Simulation summary

| compound | system | theory | remark | Ea,app (from the gas-phase reactant) [eV] |
|---|---|---|---|---|
| (CH₃)₂NNH₂* → CH₃N(CH₂)NH₂* + H* on EtCp-precovered Ir(111) (1.9 EtCp/nm²) | 1.61 nm² cell | optB88-vdW//rev-vdW-DF2 | the same calculation in rev-vdW-DF2 missed its lab check on clean surfaces' barriers; any barrier to entering the layer is left out | -0.50 |
| decomposition of surface-bound HCOOH to surface-bound COOH and H on Mo(110) with 5.3 coadsorbed I atoms per nm² | 1.12 nm² cell | rev-vdW-DF2 | this method missed its lab check on clean surfaces' barriers; the barrier may be too high, as the path starts above the reactants' lowest state; the layer rearranges into a higher form than its reference, and a lower one may exist; any barrier to entering the layer is left out | -0.49 |